Simulation summary

Calculations on strontium-doped Hf$_{0.5}$Zr$_{0.5}$O$_2$ in the polar Pca2_1 phase, Sr on 3.12% of cation sites with compensating V_O on 1.56% of O sites ((111)-oriented film at -3% epitaxial strain, biaxial, one Zr$_{16}$Hf$_{15}$SrO$_{63}$ special quasirandom structure, uniform switching through the Pbcm phase, oxygen ions passing through the cation planes) with PBEsol (remark: not checked against measurements) yield a switching barrier of 119.2 meV per formula unit, an energy of the reversed state relative to the start, with the dopants left in place of -1.4 meV per formula unit and a spontaneous polarization (half the charge switched along c) of 63.0 μC/cm². Calculations on a surface O atom (bonded to 2 Hf; level with the adsorbate-free surface's top heavy atom) beside intact adsorbed SiMe3Cl on pristine (001) facet of m-HfO$_2$ (coverage = 0.95/nm2) with r2SCAN ΔSCF on r2SCAN+rVV10 geometries (remark: its lab check passed, but had no case like this; the surface is metastable, as it has a lower form; at best metastable, as a reacted form is lower; a bond of the surface opens) yield a core-level O 1s binding energy (from the vacuum level of the adsorbate-free surface, calibrated to one measured line) of 534.94 eV, a core-level O 1s binding-energy shift (relative to the substrate's own line) of -1.10 eV, an initial-state part of the O 1s shift (relative to the substrate's own line) of -1.10 eV and a final-state (screening) part of the O 1s shift (relative to the substrate's own line) of 0.00 eV. With PBEsol on r2SCAN geometries, we obtain for Si on Mo's site in amorphous Mo2C (mean over sites) (remark: not checked against measurements; a learned potential made the glass; sites were chosen for an easy hop of the host's atom) a barrier to hop into a neighbouring Mo vacancy of 0.66 eV. With LAK on r2SCAN geometries, we obtain for an O atom (bonded to 1 In and 3 Zn; 3.77 Å from the defect) at interstitial H (charge -1; as a hydroxyl; nearest metals In at 2.4 Å, In at 2.5 Å, Zn at 2.6 Å, Zn at 2.8 Å and In at 3.0 Å) in In-Zn-O in the amorphous phase (In:Zn at. ratio 1:3) (remark: such values missed their lab check; a learned potential made the glass; it may ionize in a larger cell; metals trap two of the electrons, and in HSE06 such forms are almost never as stable as charge +1) a quadrupole coupling C_Q of ¹⁷O of -3.60 MHz. With r2SCAN+rVV10 with HSE06 band edges, we obtain for Au on the Cd site ($\mathrm{Au_{Cd}}$) in greenockite (cadmium sulphide) (chemical potentials referenced to the elemental phases) (remark: not checked against measurements) a formation energy with Fermi level in mid gap of 2.70 eV and a most stable charge with Fermi level in mid gap of -1 e. With r2SCAN+rVV10, we obtain for the band of the O-H stretch of OH bonded to Ru and Si (one mode per cell) at the reacting site before the step O-Ru(C5H5)* + H2O + H2O → O-Ru(OH)* + CpH + H2O (earlier: RuCp2 binds at O-H and loses Cp as CpH) on α-cristobalite SiO$_2$(101) slab bearing 4.9 single silanols (≡Si-OH) per square nanometer of surface (simulation cell of 1.6 nm²) (remark: not checked against measurements) an infrared intensity (per cell, field normal to the surface) of 7.9 km/mol. With r2SCAN+rVV10, we obtain for a polar o-phase (Pca21) Hf$_{0.5}$Zr$_{0.5}$O$_2$ (111) layer between two grounded Pt (111) contacts (6 cation planes thick, ordered alloy, fcc Pt strained to fit the film, abrupt single-domain model, polarization counted from cubic fluorite, with Nb in place of all the outermost cations and 1/2 O added for each outermost cation at its top interface, polarized away from the top interface) (remark: the same calculation in HSE06 missed its lab check; an electrode reconstructed) an electron barrier (interface that the polarization points away from) of 1.92 eV, an electron barrier (interface that the polarization points toward) of 2.41 eV, a hole barrier (interface that the polarization points away from) of 2.63 eV and a hole barrier (interface that the polarization points toward) of 2.14 eV. With ωB97M-V//ωB97X-D3(BJ), we obtain for gaseous MnCp(PF3) (name: (cyclopentadienyl)(trifluorophosphine)manganese) (remark: not checked against measurements; spin-contaminated) an adiabatic electron affinity of 0.92 eV. Calculations on the aqueous cleavage of the Si-C bond of SiF$_3$-C$_2$H$_5$ (a cluster model of a low-k film, as made or after a plasma) by F⁻ (3 additional explicit H₂O, etchant at 1 mol L⁻¹, associative reaction path) with ωB97M-V/SMD//B3LYP-D4 (remark: this method missed its lab check; the change with temperature is unreliable) yield a Gibbs energy barrier at 80 °C (largest rise from the reactants or any minimum reached first, even off the path) of 135.0 kJ/mol and a log10 of the Eyring rate per bond in s⁻¹ (80 °C, 1 mol/L of etchant) of -7.1. With PBEsol on rescaled r2SCAN geometries, we obtain for cleavage on the (001) plane of PtSi [Pnma] (MnP-type structure, axes b < a < c, cut between atomic planes 0.98 Å apart, with Si outermost on both sides) (remark: not checked against measurements; in r2SCAN the structure is unstable, or nearly so, even before it's strained) a relaxed work of separation (both faces together, in the 1×1 cell) of 3.42 J/m², a rigid work of separation (both faces together, unrelaxed) of 3.80 J/m² and a peak traction (in rigid separation, estimated at r2SCAN's peak opening) of 27.3 GPa. With HSE06, we obtain for the Mg-Li pair ($\mathrm{Mg_{Ga}}$–$\mathrm{Li_{Ga}}$) in wurtzite gallium(III) nitride [P6$_3$mc] (charge -1, spin 1, about Cs symmetry, nucleus: Ga with 4 N at 1.90 to 1.96 Å, 3.93 Å from the atom with the most spin, mean of 2 alike) (remark: the isotropic part lacks core polarization) a principal ⁶⁹Ga hyperfine value (smallest in size) of -47.3 MHz, a principal ⁶⁹Ga hyperfine value (middle in size) of -49.0 MHz and a principal ⁶⁹Ga hyperfine value (largest in size) of -49.6 MHz. Calculations on one Cl adatom on the Se-terminated face of free-standing Janus WSSe monolayer (2H phase) with rev-vdW-DF2 (remark: depends on the cell's size; its spin or shape changed in this method; such values missed their lab check) yield a transition level above valence band (+1/0) of -0.33 eV, a transition level below conduction band (+1/0) of 2.08 eV and a transition level relative to the vacuum level (+1/0) of -5.97 eV. Calculations on the band of the wag of NH2 bonded to Hf and Si (the 3rd highest in wavenumber of 3 such; one mode per cell) at the reacting site before the step N-HfCl3* + N2H4 → N-HfCl2(NHNH2)* + HCl (earlier: HfCl4 binds at N-H and loses Cl as HCl) on β-Si3N4(0001) with 6.0 NH2 and 6.0 NH per nm² (1.5 nm² cell) with r2SCAN+rVV10 (remark: less sure, as it couples to atoms that were held) yield a share of the named motion in the band of 78 %. Calculations on an O atom (bonded to 1 Ga and 3 Zn; 3.86 Å from the defect) at an O vacancy holding two H (charge +2; as one H on metal and a hydroxyl; the missing O was bonded to 1 In, 1 Ga and 2 Zn; nearest metals Ga at 1.9 Å, Zn at 2.0 Å, In at 2.6 Å, Ga at 3.3 Å and Zn at 3.5 Å) in amorphous indium gallium zinc oxide with an atomic ratio of In:Ga:Zn = 1:1:4 with r2SCAN (remark: not checked against measurements; a learned potential made the glass; the structure isn't a minimum in HSE06; without the cell's charged background, about 0.2 eV higher per unit of positive charge; with the core hole its sign may differ) yield an initial-state O 1s binding-energy shift (relative to its element's mean in the defect-free film) of 0.36 eV and an initial-state O 1s binding-energy shift (relative to the same atom without the defect) of -0.03 eV. With r2SCAN, we obtain for an In atom (with a share of the trapped electrons; neighbours O at 2.15, 2.17 and 2.41 Å; nearest metal Zn at 2.99 Å; 1.99 Å from the defect) at an O vacancy holding one H (charge -1; as H on metal; the missing O was bonded to 1 In and 3 Zn; nearest metals Zn at 1.7 Å, Zn at 1.9 Å, In at 2.0 Å, Zn at 2.1 Å and Zn at 3.3 Å) in amorphous In-Ga-Zn oxide (In:Ga:Zn = 3:1:2) (remark: such values missed their lab check, which had only other elements; a learned potential made the glass; it may ionize in a larger cell; metals trap two of the electrons, and in HSE06 such forms are almost never as stable as charge +1; the sign means little, as η is near 1) a quadrupole coupling C_Q of ¹¹⁵In of 271 MHz and a field-gradient asymmetry η of 0.87. Calculations on aqueous Si-C bond cleavage of SiF$_3$-CH=CH$_2$ by HF$_2$⁻ (cluster model of an as-deposited or plasma-treated low-k film) (3 additional explicit H₂O, etchant at 1 mol L⁻¹, associative reaction path) with PBE0-D3(BJ)/SMD//B3LYP-D4 (remark: this method missed its lab check; the change with temperature is unreliable) yield a log10 of the Eyring rate per bond in s⁻¹ (80 °C, 1 mol/L of etchant) of -0.8.